Task: estimate the LAK result for PbCdSTe (space group R3m) (+1.5% biaxial strain in the (0001) plane).
Answer: calculated smallest valence-to-conduction band gap at the same k-point 1.066 eV

Q: What does PET-OMat-S (machine-learned potential) give for CoAu$_2$CuBi$_2$ (space group C2/m)?
A: The Debye temperature derived from elastic moduli is 167.4 K.